Calculations on CsAgRuCl6 [P312] with r2SCAN yield a calculated density of 3.143 g/cc, an average nearest-neighbor distance ⟨dNN⟩ of 2.504 Å, an a-axis lattice constant of 6.664 Å, a unit-cell parameter c of 7.619 Å and an avg. NN distance at the Cs site (6 neighbors) of 3.462 Å.

With PBEsol, we obtain for MnPd₂Zn [Fm-3m] a calculated density of 9.869 g/cc, an average nearest-neighbor distance ⟨dNN⟩ of 2.631 Å, an a-axis lattice constant of 6.075 Å and an avg. NN distance at the Zn site (8 neighbors) of 2.631 Å.

Calculations on KAt [F-43m] with HSE06 yield a calculated density of 3.034 g/cc, an average nearest-neighbor distance ⟨dNN⟩ of 3.538 Å, an a-axis lattice constant of 8.170 Å and a smallest separation between any potassium atom and another atom of 3.538 Å.

Calculations on InSbSeTe₂ [R3m] with r²SCAN+D3(BJ) yield a calculated density of 6.297 g/cc and an average nearest-neighbor distance ⟨dNN⟩ of 2.921 Å.

With r2SCAN, we obtain for Sr3HfFe2O9 [P4/mmm] a calculated density of 6.302 g/cc, an average nearest-neighbor distance ⟨dNN⟩ of 2.092 Å, an a-axis lattice constant of 3.973 Å, a unit-cell parameter c of 11.64 Å and an avg. NN distance at the Hf site (6 neighbors) of 2.017 Å.

Calculations on Sr₃MnFeO₇ [Cmcm] with r2SCAN (remark: not the ground state) yield a calculated density of 5.484 g/cc, an average nearest-neighbor distance ⟨dNN⟩ of 2.058 Å, an a-axis lattice constant of 5.441 Å, a cell length b of 19.87 Å and a unit-cell parameter c of 5.441 Å.

Calculations on CrMoPAs₃ [Cm] with r2SCAN yield a calculated density of 7.256 g/cc, an average nearest-neighbor distance ⟨dNN⟩ of 2.444 Å, an a-axis lattice constant of 8.809 Å, a cell length b of 3.232 Å, a unit-cell parameter c of 7.506 Å and a β (conventional cell) of 120.1 deg.

With PBEsol, we obtain for LaCdAg₃Si₂ [Amm2] a calculated density of 7.917 g/cc, an average nearest-neighbor distance ⟨dNN⟩ of 2.611 Å, an a-axis lattice constant of 4.245 Å, a cell length b of 4.215 Å, a unit-cell parameter c of 14.79 Å and an avg. NN distance at the Cd site (2 neighbors) of 2.704 Å.

With PBEsol, we obtain for Pt₁₆BiAs [C2/m] a calculated density of 20.18 g/cc, an average nearest-neighbor distance ⟨dNN⟩ of 2.764 Å, an a-axis lattice constant of 9.292 Å, a cell length b of 8.428 Å, a unit-cell parameter c of 7.898 Å and a β (conventional cell) of 115.0 deg.

In experiments on unstrained CdO (rock-salt, Fm-3m), the density is 8.15 g/cm³. With r2SCAN, we obtain for CdO [Fm-3m] (+1.6% biaxial strain parallel to (001)) a calculated density of 7.956 g/cc, an average nearest-neighbor distance ⟨dNN⟩ of 2.327 Å, a shortest center-to-vertex distance in the O coordination polyhedron of 2.327 Å, a distance from O to its farthest first-shell neighbor of 2.400 Å and a perpendicular strain ε⊥ along the (001) normal of -1.511 %.

With PBEsol, we obtain for CuAs₂O₆ [P-1] a calculated density of 3.899 g/cc, an average nearest-neighbor distance ⟨dNN⟩ of 1.757 Å, an a-axis lattice constant of 4.861 Å, a cell length b of 5.139 Å, a unit-cell parameter c of 5.395 Å and an avg. NN distance at the As site (5 neighbors) of 1.826 Å.

With PBEsol, we obtain for BiVSe₄ [Pnna] a calculated density of 6.809 g/cc, an average nearest-neighbor distance ⟨dNN⟩ of 2.507 Å, an a-axis lattice constant of 7.184 Å, a cell length b of 14.76 Å, a unit-cell parameter c of 5.297 Å and an avg. NN distance at the V site (6 neighbors) of 2.456 Å.

With PBEsol, we obtain for Ca₂FeO₃ [Immm] a calculated density of 4.202 g/cc, an average nearest-neighbor distance ⟨dNN⟩ of 2.026 Å, an a-axis lattice constant of 3.271 Å, a cell length b of 3.699 Å, a unit-cell parameter c of 12.02 Å and an avg. NN distance at the Fe site (4 neighbors) of 1.883 Å.

With PBEsol, we obtain for Co3Pt5 [P4/mmm] a calculated density of 17.76 g/cc, an average nearest-neighbor distance ⟨dNN⟩ of 2.596 Å, an a-axis lattice constant of 2.690 Å and an avg. NN distance at the Pt site (12 neighbors) of 2.695 Å.

Measurements on In2O (phase not stated) find a density of 6.99 g/cm³. With r²SCAN+D3(BJ), we obtain for In2O [R-3m] a calculated density of 6.846 g/cc, an average nearest-neighbor distance ⟨dNN⟩ of 2.410 Å, an a-axis lattice constant of 3.172 Å, a unit-cell parameter c of 41.02 Å and an avg. NN distance at the In site (3 neighbors) of 2.413 Å.

With r2SCAN, we obtain for MoCo₂Ti [P4/mmm] (external pressure of 10 GPa) a calculated density of 8.896 g/cc, an average nearest-neighbor distance ⟨dNN⟩ of 2.560 Å and a smallest separation between any molybdenum atom and another atom of 2.560 Å.

With r2SCAN, we obtain for In₂Ga₄AlP₇ [R3m] a calculated density of 4.091 g/cc, an average nearest-neighbor distance ⟨dNN⟩ of 2.382 Å, an a-axis lattice constant of 3.947 Å, a unit-cell parameter c of 67.90 Å and an avg. NN distance at the P site (4 neighbors) of 2.421 Å.

With r2SCAN, we obtain for Ba2Lu2S5 [Ima2] a calculated density of 4.917 g/cc, an average nearest-neighbor distance ⟨dNN⟩ of 2.692 Å, an a-axis lattice constant of 19.65 Å, a cell length b of 7.548 Å, a unit-cell parameter c of 7.148 Å and an avg. NN distance at the S site (2 neighbors) of 2.613 Å.

With PBEsol, we obtain for VCo₂Ga [Pm-3m] a calculated density of 8.564 g/cc, an average nearest-neighbor distance ⟨dNN⟩ of 2.442 Å and an a-axis lattice constant of 5.698 Å.

In experiments on SnS (Fm-3m), a = 5.8 Å (NaCl type, 298 K). In experiments on SnS (herzenbergite, Pnma), the density is 5.2 g/cm³ (from X-ray cell). With PBEsol, we obtain for rock salt SnS [Fm-3m] a calculated density of 5.293 g/cc, an average nearest-neighbor distance ⟨dNN⟩ of 2.870 Å, an a-axis lattice constant of 5.741 Å and a smallest separation between any tin atom and another atom of 2.870 Å.

Calculations on K₃NbO₂SeS [Cmc2₁] with HSE06 yield a calculated density of 2.518 g/cc, an average nearest-neighbor distance ⟨dNN⟩ of 2.314 Å, an a-axis lattice constant of 9.478 Å, a cell length b of 10.49 Å and a unit-cell parameter c of 9.374 Å.

With r2SCAN, we obtain for Sr₂Ni₃ZnGe₄ [P-4m2] a calculated density of 6.608 g/cc, an average nearest-neighbor distance ⟨dNN⟩ of 2.599 Å, an a-axis lattice constant of 4.226 Å, a unit-cell parameter c of 9.949 Å and an average distance from the Ni site to its first coordination shell of 2.447 Å.

With r2SCAN, we obtain for Ta₅Sn₂C₃ [R-3m] a calculated density of 13.32 g/cc, an average nearest-neighbor distance ⟨dNN⟩ of 2.351 Å, an a-axis lattice constant of 3.193 Å, a unit-cell parameter c of 49.93 Å and an avg. NN distance at the Sn site (12 neighbors) of 3.085 Å.

Calculations on SrAu₂GeS₂Se₂ [P2₁2₁2] (46% unlike-species pairs, P21212 ordering) with HSE06 yield a calculated density of 5.719 g/cc, an average nearest-neighbor distance ⟨dNN⟩ of 2.393 Å, an a-axis lattice constant of 6.425 Å, a cell length b of 7.545 Å and a unit-cell parameter c of 9.299 Å.

With r2SCAN, we obtain for Au₈Li [I4/mmm] a calculated density of 17.14 g/cc, an average nearest-neighbor distance ⟨dNN⟩ of 2.841 Å, an a-axis lattice constant of 8.713 Å, a unit-cell parameter c of 4.038 Å and an avg. NN distance at the Au site (12 neighbors) of 2.894 Å.

Measurements on unstrained NiSi2 (Fm-3m) find a density of 4.93 g/cm³. With r2SCAN, we obtain for NiSi2 [Fm-3m] (-0.75% biaxial strain in the (001) plane) a calculated density of 4.905 g/cc, an average nearest-neighbor distance ⟨dNN⟩ of 2.329 Å, a shortest center-to-vertex distance in the Ni coordination polyhedron of 2.329 Å, a distance from Ni to its farthest first-shell neighbor of 2.329 Å and a perpendicular strain ε⊥ along the (001) normal of 1.205 %.

Calculations on V₂Bi₅O₁₂ [C2/m] (ferromagnetic (110) planes stacked antiferromagnetically) with r2SCAN yield a calculated density of 8.266 g/cc and an average nearest-neighbor distance ⟨dNN⟩ of 2.072 Å.

With r2SCAN, we obtain for NbMoPtNi [Pmmm] a calculated density of 12.55 g/cc, an average nearest-neighbor distance ⟨dNN⟩ of 2.708 Å, an a-axis lattice constant of 3.823 Å, a cell length b of 3.837 Å, a unit-cell parameter c of 3.991 Å and an avg. NN distance at the Nb site (12 neighbors) of 2.747 Å.

With r2SCAN, we obtain for Fe₃MnSi₄ [R3] a calculated density of 6.251 g/cc, an average nearest-neighbor distance ⟨dNN⟩ of 2.272 Å, an a-axis lattice constant of 6.284 Å, a unit-cell parameter c of 7.804 Å and an avg. NN distance at the Mn site (13 neighbors) of 2.557 Å.

With r²SCAN+D3(BJ), we obtain for ZrPt₃Se₆Te₂ [P3m1] a calculated density of 8.406 g/cc, an average nearest-neighbor distance ⟨dNN⟩ of 2.599 Å, an a-axis lattice constant of 3.819 Å, a unit-cell parameter c of 21.98 Å and an avg. NN distance at the Zr site (6 neighbors) of 2.702 Å.

Calculations on Pb3ZnHg2Te6 [Cmmm] with r2SCAN yield a calculated density of 8.238 g/cc, an average nearest-neighbor distance ⟨dNN⟩ of 2.947 Å, an a-axis lattice constant of 6.412 Å, a cell length b of 18.25 Å, a unit-cell parameter c of 6.387 Å and an avg. NN distance at the Zn site (6 neighbors) of 3.031 Å.

Calculations on Zn₂CdTe₃ [Cmc2₁] with r2SCAN yield a calculated density of 5.645 g/cc, an average nearest-neighbor distance ⟨dNN⟩ of 2.679 Å, an a-axis lattice constant of 13.26 Å, a cell length b of 7.659 Å, a unit-cell parameter c of 7.254 Å and an avg. NN distance at the Te site (4 neighbors) of 2.715 Å.